## orthorhombic TiTa2Ir (space group Ama2, orthorhombic)
r²SCAN results
interband ε2 at 0.5 eV: 83
interband ε2 at 0.75 eV: 51
interband ε2 at 1 eV: 43
interband ε2 at 1.25 eV: 36
interband ε2 at 1.5 eV: 40
interband ε2 at 2 eV: 38

## orthorhombic Pt3Cu2Al (space group Cmmm, orthorhombic)
r²SCAN results
elastic stiffness C44: 99.0 GPa
elastic stiffness C55: 102 GPa
elastic stiffness C66: 107 GPa

## SrPdTe (space group P63/mmc)
r²SCAN+rVV10 results
me* in the ab plane: 0.040 mₑ
electron effective mass along [001]: 0.60 mₑ

## orthorhombic ScNiZn4 (space group Pmma, orthorhombic)
r²SCAN results
elastic stiffness C44: 39.7 GPa
elastic stiffness C55: 51.6 GPa
elastic stiffness C66: 76.6 GPa

## monoclinic La8MgCu2 (space group C2/m, monoclinic)
r²SCAN results
unscreened Drude plasma energy: 2.74 eV
minimum principal-axis bare plasma energy ħω_p,min: 2.43 eV
lowest plasmon frequency: 10.54 eV
−ε′/ε″ (633 nm): 0.58
solar absorptivity of the opaque material: 33 %
daylight transmittance of a 10 nm film: 23 %

## triclinic C14H14CdCl2N2O (space group P-1, triclinic)
r²SCAN+rVV10 results
average Bader volume of N: 13.8 Å^3
average Bader volume of H: 6.4 Å^3
average Bader volume of Cd: 19.3 Å^3
average Bader volume of C: 10.1 Å^3
average Bader volume of O: 15.0 Å^3
average Bader volume of Cl: 33.8 Å^3

## tetragonal Fe2Rh (space group I4/mmm, tetragonal)
r²SCAN results
3d-projected electron count per Fe site in the occupied bands: 6.6
Fe 3d-band center vs. EF (occupied states): -3.21 eV
4d-projected electron count per Rh site in the occupied bands: 8.4
Rh 4d-band center vs. EF (occupied states): -3.14 eV

## orthorhombic CoPuO4 (space group Cmmm, orthorhombic)
r²SCAN+U results
mean Bader charge on cobalt atoms: 1.49 e
mean Bader charge on plutonium atoms: 2.70 e
mean Bader charge on oxygen atoms: -1.05 e

## CsLiOs2O8 (space group C2/m)
HSE06 results
calculated Eg: 1.8 eV

## orthorhombic Sr2CaBi2Cu2O8 (space group Ccc2, orthorhombic)
r²SCAN+U+rVV10 results
absolute value of the spin moment μS at the Cu site (SOC included): 0.56 μB

## Mg3PtGa3Ge2 (space group P-62m)
r²SCAN results
shortest Ga–Ge distance: 2.59 angstrom
shortest Pt–Ga distance: 2.61 angstrom
shortest Mg–Pt distance: 2.70 angstrom

## SrLaSn6 (space group R-3m), 119Sn Mössbauer spectrum
r²SCAN results
mean isomer shift δ with respect to CaSnO3 or SnO2: 2.51 mm/s

## orthorhombic Ag5Sn3 (space group Cmcm, orthorhombic)
r²SCAN results
nearest-neighbour Ag–Ag distance: 2.81 angstrom
shortest Ag–Sn distance: 2.84 angstrom

## monoclinic CsRbSiO2S (space group C2/m, monoclinic)
r²SCAN+rVV10 results
formation energy from the elements: -2.1 eV per atom

## triclinic C11H16N2O6Zn (space group P1, triclinic)
r²SCAN+rVV10 results
shear modulus: 10.3 GPa
Young's modulus: 27.7 GPa
Poisson's ratio (μ): 0.34
density: 1.81 g cm⁻³
bulk modulus of elasticity: 20.8 GPa
universal anisotropy: 11

## rhombohedral CeHBr (space group R-3m, rhombohedral)
r²SCAN+rVV10 results
V/N: 23 Å^3/atom

## monoclinic K5SnAs3 (space group P2_1/c, monoclinic)
r²SCAN+rVV10 results
conduction-band density-of-states effective mass: 0.20 mₑ
electron effective density of states (Nc) at room temperature: 2.2e+18 cm^-3
ΔE to next CB: 0.54 eV
effective mass of holes: 3.3 mₑ
valence-band density-of-states effective mass: 3.6 mₑ
NV (300 K): 1.7e+20 cm^-3

## rhombohedral Y4Cu2ZnAl (space group R-3m, rhombohedral)
r²SCAN results
formation energy from the elements: -0.3 eV per atom

## trigonal RbCeMgCl6 (space group P-31c, trigonal)
r²SCAN+U results
shortest Mg–Cl distance: 2.52 angstrom
shortest Ce–Cl distance: 2.77 angstrom
shortest Rb–Cl distance: 3.30 angstrom

## monoclinic K3Co2PaO6 (space group C2/m, monoclinic)
HSE06 results
calculated minimum direct band gap: 3.97 eV
calculated band gap in the presence of spin-orbit coupling: 3.89 eV

## monoclinic Sc4Hf4Zr (space group C2/m, monoclinic)
r²SCAN results
average Bader volume of Sc: 16.2 Å^3
average Bader volume of Hf: 31.1 Å^3
average Bader volume of Zr: 20.8 Å^3

## rhombohedral CaAgTi(PO4)3 (space group R3c, rhombohedral)
r²SCAN results
4d-projected electron count per Ag site in the occupied bands: 9.0
centre of gravity of the occupied Ag 4d states with respect to the top of the valence band: -3.78 eV
3d-projected electron count per Ti site in the occupied bands: 1.9
centre of gravity of the occupied Ti 3d states with respect to the top of the valence band: -4.55 eV
3p-projected electron count per P site in the occupied bands: 1.0
centre of gravity of the occupied P 3p states with respect to the top of the valence band: -5.59 eV

## monoclinic Pd2Pt3Cu (space group C2/c, monoclinic)
r²SCAN results
average Bader volume of Pd: 14.2 Å^3
average Bader volume of Pt: 16.2 Å^3
average Bader volume of Cu: 10.7 Å^3

## Ca3MgPd8 (space group R3m)
r²SCAN results
EFG tensor eigenvalue Vzz for Mg: -0.13 ×10²¹ V/m²
asymmetry parameter η of the Mg EFG tensor: 0.00
abs(CQ) for Mg: 0.616 MHz
highest-frequency Mg NQR line: 0.185 MHz

## Ti10CSb6 (space group P-31m)
r²SCAN results
5p-projected electron count per Sb site in the occupied bands: 3.7
Sb 5p-band center vs. EF (occupied states): -4.12 eV

## tetragonal Mg4IrZn (space group I4/mcm, tetragonal)
r²SCAN results
unscreened Drude plasma energy: 5.71 eV
minimum principal-axis bare plasma energy ħω_p,min: 5.07 eV
lowest plasmon frequency: 12.05 eV
−ε′/ε″ (633 nm): 0.56
solar absorptivity of the opaque material: 32 %
daylight transmittance of a 10 nm film: 31 %

## trigonal CsRb3Au6S5 (space group P31m, trigonal)
r²SCAN+rVV10 results
effective mass of holes in the a–b plane: 4.5 mₑ
effective mass of holes in the c direction: 8.9 mₑ

## CsHoCdTe3 (space group Cmcm)
r²SCAN+rVV10 results
elastic stiffness C11: 52.4 GPa
elastic stiffness C12: 13.5 GPa
elastic stiffness C13: 10.6 GPa
elastic stiffness C22: 27.5 GPa
elastic stiffness C23: 9.7 GPa
elastic stiffness C33: 66.2 GPa

## monoclinic CaAu11Al (space group C2/m, monoclinic)
r²SCAN results
ε1 at 633 nm: -14
imaginary part of the dielectric constant at a wavelength of 633 nm: 13

## monoclinic C16H16CuN2S4 (space group P2_1/c, monoclinic)
r²SCAN+rVV10 results
energy above hull (E_hull): 183 meV per atom
crystal binding energy relative to isolated atoms: 4.80 eV per atom
density: 1.64 g cm⁻³

## monoclinic SrBi2O4 (space group C2/m, monoclinic)
r²SCAN+rVV10 results
shear modulus: 21.0 GPa
Young's modulus: 51.4 GPa
Poisson's ratio (μ): 0.23
density: 7.61 g cm⁻³
bulk modulus of elasticity: 25.7 GPa
universal anisotropy: 2.2
experiment: density 7.392 g/cm³ (from XRD lattice parameters)

## triclinic C10H8N2O8Se2V2 (space group P-1, triclinic)
r²SCAN+rVV10 results
2p-projected electron count per N site in the occupied bands: 3.3
centre of gravity of the occupied N 2p states with respect to the top of the valence band: -5.57 eV
1s-projected electron count per H site in the occupied bands: 0.6
centre of gravity of the occupied H 1s states with respect to the top of the valence band: -6.92 eV
3d-projected electron count per V site in the occupied bands: 3.1
centre of gravity of the occupied V 3d states with respect to the top of the valence band: -3.42 eV